Calculated properties

DD-PBE0 predicts that N on O's site in amorphous In-Ga-Zn oxide (In:Ga:Zn = 2:3:1) (at an O site originally bonded to Ga at 1.83 Å, Ga at 1.87 Å, In at 2.16 Å) (remark: a learned potential made the glass; not checked against measurements, and a related check on crystals missed; a single hole may be bound too weakly; one site in one model) has an effective correlation energy U of -0.13 eV.